Computed values

hybrid DFT (HSE06) run on wurtzite GaN (P63mc), Ca on Ga's site, charge +1, spin 1, about Cs symmetry, nucleus: Ga with 4 N at 1.93 to 1.95 Å, 3.4 Å from the atom with the most spin, mean of 2 alike (remark: the isotropic part lacks core polarization) finished: ⁶⁹Ga principal hyperfine coupling constant (smallest in magnitude) = -6.32 MHz, intermediate-magnitude principal value of the ⁶⁹Ga hyperfine tensor = -7.05 MHz, ⁶⁹Ga A-tensor eigenvalue of largest magnitude = -7.23 MHz
hybrid DFT (HSE06) run on β-Ga2O3 (No. 12), Zn–Cl defect pair (Zn_Ga–Cl_O), charge +1, spin 1/2, on the Ga site with 4 O at a mean 1.84 Å and the O site with 3 Ga at a mean 1.91 Å, about C1 symmetry, nucleus: Ga with 6 O at 1.92 to 2.08 Å, 2.01 Å from the atom with the most spin (remark: the isotropic part lacks core polarization) finished: ⁶⁹Ga principal hyperfine coupling constant (smallest in magnitude) = -47.8 MHz, intermediate-magnitude principal value of the ⁶⁹Ga hyperfine tensor = -48.1 MHz, ⁶⁹Ga A-tensor eigenvalue of largest magnitude = -48.4 MHz